First-principles data

| formula | case | theory | net Bader charge on the Mg atom [e] | shortest surface bond of the Mg atom [Å] |
|---|---|---|---|---|
| unpassivated MgO(100) surface | top Mg atom (originally bonded to 5 O), 1.41 nm² cell | r²SCAN+rVV10 | 1.74 | 2.08 |